Simulation summary

formula, space group, functional, remark, magnetic moment per atom [μB/atom]
monoclinic Ta3W4GeSi13, C2, r2SCAN+rVV10, -, 0.00
hexagonal Rb2Si4O9, P63/m, r²SCAN, -, 0.00
Sc2PtZn, Fm-3m, r²SCAN, -, 0.00
orthorhombic copper metagermanate, Pnma, r2SCAN+U, -, 0.00
orthorhombic NbCoB4, Cmmm, PBEsol, -, 0.00
monoclinic CsSi8H, P21/m, HSEsol, -, 0.00
cubic Mg3VS4, Pm-3m, HSE06+D3, -, 0.00
triclinic Bi10SiF6, P-1, r²SCAN, -, 0.00
CaSn2Te3, P-3m1, r2SCAN+rVV10, -, 0.00
Sc10Ti4N15, C2/m, r²SCAN, -, 0.00
orthorhombic ScPt3B, Cmm2, r²SCAN, -, 0.00
tetragonal Ba4Pd, I4/mmm, r2SCAN+rVV10, -, 0.00
hexagonal MoBO3, P63/m, HSE06, -, 0.00
rhombohedral Li2Sn2Te3, R-3m, r2SCAN+rVV10, -, 0.00
orthorhombic PbPt2O6, Pbcn, r²SCAN, -, 0.00
orthorhombic ThMo2O6, Pnma, r2SCAN+U, -, 0.00
rhombohedral Ba6IrPt, R3, r²SCAN, -, 0.00
triclinic Na5InP6O18, P1, r2SCAN+rVV10, -, 0.00
RbTlGa2Te3, C2/m, r2SCAN+rVV10, -, 0.00
cubic AcVO3, Pm-3m, r²SCAN, -, 0.00
monoclinic Li2MgCrRe2B6P12, Cm, r²SCAN, -, 0.00
orthorhombic Sr6GeN2Se, Pmn21, HSE06, -, 0.00
rhombohedral TiMoRe2, R3m, r²SCAN, -, 0.00
monoclinic K3AlO3, C2/m, r²SCAN, -, 0.00
Zr3TiN4, P-6m2, PBEsol, -, 0.00
Cu4Te3, Pmmn, r²SCAN, -, 0.00
orthorhombic Rb5SnP3, Pnma, r²SCAN, -, 0.00
rhombohedral ZrSnO3, R-3, r2SCANh, -, 0.00
rhombohedral Mo2Be2C3, R-3m, r²SCAN, -, 0.00
rhombohedral LiMn3Ge2Te6, R-3m, r²SCAN, -, 0.36
LuGaO3, R-3c, r²SCAN, -, 0.00
RbTlEr4Ta2W4O24, P-1, r²SCAN, 4f moments left out, 0.00